{"compound": "Sn₄Cu₂Ag", "space_group": "R-3m", "method": "DFT-r2SCAN", "cell volume per atom [Å³/atom]": 21}
{"compound": "GaInNi₂Fe₄", "space_group": "P-4m2", "method": "DFT-r2SCAN", "remark": "doubtful: it includes the strain energy of another functional's geometry", "E_f [eV per atom]": -0.1}
{"compound": "wolframite-type gallium tantalate", "method": "DFT-PBEsol", "E_f [eV per atom]": -2.5}
{"compound": "ordered WSe₁.₂₅Te₀.₇₅", "space_group": "P3m1", "system": "+2% biaxial strain in the (0001) plane", "method": "r2SCAN+D3(BJ)", "out-of-plane strain ε_⊥ for the (0001) orientation [%]": -0.970}